[LAK on r2SCAN geometries] amorphous InGaZnO4 (a-InGaZnO4), O atom (bonded to 1 In and 3 Zn; 3.55 Å from the defect) at an O vacancy (charge 0; the missing O was bonded to 1 In, 1 Ga and 1 Zn; nearest metals In at 1.6 Å, Ga at 1.7 Å, Zn at 2.2 Å, Zn at 3.0 Å and Ga at 3.6 Å) (remark: such values missed their lab check; a learned potential made the glass; the sign means little, as η is near 1): C_Q (e²qQ/h) of ¹⁷O = -1.01 MHz